First-principles data

Compound; Case; Functional; Remark; Result
beta-trisilicon tetranitride; P_N, charge +2, on the N site with 3 Si at 1.73 Å, atom: P with 1 N at 1.85 Å and 3 Si at 2.19 Å, part of the defect; PBEsol ΔSCF on r2SCAN geometries; such values missed their lab check, which had only other elements; core-level P 2p binding-energy shift (relative to P on Si's site at charge +1) -2.76 eV
amorphous SiO2 with an OH coverage of 4.1 nm⁻²; "etch step (*O)SiF3 + HF(g) → *OH + SiF4(g) (HF breaking the last Si-O back bond, with a neighbouring group of the surface as the proton's relay; once the site has reacted with 1 HF), four-coordinate silicon site, initial bond distances 1.56, 1.57 and 1.57 Å to fluorine and 1.59 Å to oxygen, 1.45 nm² cell"; HSE06-D3(BJ)//r2SCAN+rVV10; "r2SCAN+rVV10 missed its lab check on barriers; a higher saddle may lie on the way; a lower path may exist; one patch of a glass that a learned potential made; one site of one small amorphous model; the saddle covers only a later part of the step; the surface is metastable, as it has a lower form"; "activation barrier (from the adsorbed state) 2.52 eV; transition-state energy (relative to the separated reactants) 1.80 eV"
the reaction MoO2I2* → MoO2I* + I* on Mo(110) precovered with 10.7 O per nm²; 1.12 nm² cell; optB88-vdW//rev-vdW-DF2; "this method puts whole depositions too far uphill; the layer rearranges into a higher form than its reference, and a lower one may exist; it may split as it lands; the layer has a lower arrangement that the search missed"; reaction energy (each species adsorbed separately) -0.60 eV
amorphous In-Ga oxide (In:Ga = 1:2); "In atom (with a share of the trapped electrons; neighbours O at 2.14, 2.18, 2.19, 2.22 and 2.38 Å; nearest metal Ga at 2.68 Å; 1.9 Å from the defect) at an O vacancy (charge 0; the missing O was bonded to 2 In and 2 Ga; nearest metals Ga at 1.5 Å, In at 1.9 Å, In at 2.3 Å, Ga at 2.5 Å and Ga at 3.4 Å)"; LAK ΔSCF on r2SCAN geometries; "not checked against measurements; a learned potential made the glass"; core-level In 3d binding-energy shift (relative to its element's mean in the defect-free film) -0.67 eV
polar Pca2₁ phase of Hf0.5Zr0.5O2 with 6.25 cat.% Y and compensating vacancies on 1.56% of O sites; ε = +3% (biaxial), (111) film, Hf15Zr15Y2O63 SQS supercell, uniform P reversal, spacer and polar layers trading places; r2SCAN+rVV10; "not checked against measurements; the band's highest image may be no saddle"; switching barrier 22.6 meV per formula unit
surface reaction Mo(HBr)(NH2)(ads) → Mo(NH2)(ads) + HBr(ads) on Mo/N-terminated β-Mo2N(001); -; harmonic transition-state theory on r2SCAN+rVV10//rev-vdW-DF2; the same calculation in rev-vdW-DF2 missed its lab check on barriers; "log10 of the forward rate constant in s⁻¹ (200 °C) 8.6; log10 of the forward rate constant in s⁻¹ (300 °C) 9.4; log10 of the forward rate constant in s⁻¹ (400 °C) 9.9; log10 of the backward rate constant in s⁻¹ (300 °C, per site at unit coverages) 9.5"
Ir on Pt's site beside a vacancy of Se in free-standing monolayer 1T-PtSe2; -; r2SCAN+rVV10; "depends on the cell's size; not checked against measurements"; binding energy (positive if they attract) (between neutral defects) 0.29 eV
gas-phase dissociation MoCl5(NMe3)⁺ (in loosely held pieces) → MoCl4(NMe3)⁺ + Cl; -; ωB97M-V//ωB97X-D3(BJ); not checked against measurements; dissociation energy at 0 K 1.54 eV
2H-tungsten(IV) selenide; Ag_W; r2SCAN+rVV10 with HSE06 band edges; a further charge may be stable; "highest stable charge 1 e; lowest stable charge -2 e"
amorphous InGaZnO4; "O atom (neighbours Ga at 1.92 Å (which has 4 O), Ga at 2.12 Å (5 O), In at 2.16 Å (5 O), In at 2.22 Å (5 O); 3.6 Å from the defect) at interstitial H (charge -1; as H on metal; nearest metals Zn at 1.7 Å, In at 1.9 Å, Zn at 2.6 Å, Zn at 3.4 Å and Ga at 3.4 Å)"; HSE06 on r2SCAN geometries; "such values missed their lab check; a learned potential made the glass; usually not the lowest form at this charge"; "quadrupole coupling C_Q of ¹⁷O 3.06 MHz; field-gradient asymmetry η 0.34"
an O vacancy with added S near the interface of amorphous Al2O3 on amorphous InGa3Zn2O8; 0.3 Å into the amorphous InGa3Zn2O8 from interface 1; HSE; "one site in one model; a metastable level; includes a wider rearrangement of the stack; an unsure charge correction; this method missed its lab check"; transition level above valence band of amorphous InGa3Zn2O8 (+3/+2) 1.14 eV
tBuCOOH adsorbed on bare Cu(111); molecularly adsorbed at 1.14 per nm²; vdW-DF2; -; shortest bond from adsorbate O to surface Cu 2.37 Å
H atom transfer from adsorbed CH3 to the Si-terminated CoSi2(111) surface, leaving CH2*; -; rev-vdW-DF2; this method missed its lab check; activation barrier from the adsorbed reactant 0.73 eV
amorphous HfO2 with 6.7 OH per nm²; "H2O adsorbed on a full inhibitor layer of benzenethiol (bound by PhSH + OH* → C6H5S* + H2O; 4.2 per nm²), 1.19 nm² cell, gas at 10 Pa"; transition-state theory on optB88-vdW//r2SCAN+rVV10; "r2SCAN+rVV10 missed its lab check on layers' densities and losses; one patch of a glass that a learned potential made"; log10 of the equilibrium fractional coverage by the intact molecule, ignoring reactions (250 °C) -2.7
CH3C(C)C(CH)CH3* → CH3C(C)CCH3* + CH* on Ru(0001); -; harmonic transition-state theory on r2SCAN+rVV10//rev-vdW-DF2; the same calculation in rev-vdW-DF2 missed its lab check on barriers; "log10 of the forward rate constant in s⁻¹ (200 °C) 4.5; log10 of the forward rate constant in s⁻¹ (300 °C) 6.0; log10 of the forward rate constant in s⁻¹ (400 °C) 7.1; log10 of the backward rate constant in s⁻¹ (300 °C, per site at unit coverages) 4.5"
F/Si(100)-(2×1) (1 ML, one F per dimer atom); "surface Si atom (bonded to 3 Si, and to Cl of the adsorbate; 1.5 Å below the adsorbate-free surface's top heavy atom) beside reacted AlCl3 (split into AlCl2F (with F from the slab, on F) and Cl (on Si)), adsorbate coverage of 0.85 per nm²"; r2SCAN on r2SCAN+rVV10 geometries; other products may be lower; "Bader charge of Si (ground state) 0.64 e; Bader charge of Si (with the core hole, counting its charge) -0.56 e"